Calculated properties

Formula & Space group & Case & Method & Remark & Result \\
\hline
W4Sr7O19 & C2/m & positive charge carriers (holes) & r2SCAN with spin–orbit coupling & The holes are so heavy that they may hop rather than move in bands, which the calculation assumes & thermoelectric power at 300 K and a carrier density of 1e+18 cm⁻³ 774 uV/K; thermoelectric power at 300 K and a carrier density of 1e+19 cm⁻³ 576 uV/K; thermoelectric power at 300 K and a carrier density of 1e+20 cm⁻³ 378 uV/K; thermoelectric power at 300 K and a carrier density of 1e+21 cm⁻³ 185 uV/K \\
Mo5Ge3 & I4/mcm & temp. 600 K & r2SCAN & metallic, and in good metals electrons carry most of the heat; the lattice part leaves out scattering by electrons, so may be too high & lattice thermal conductivity κL in the a direction 3.8 W/(m K); κ_lat (b axis) 3.8 W/(m K); c-axis phonon thermal conductivity kph 5.0 W/(m K) \\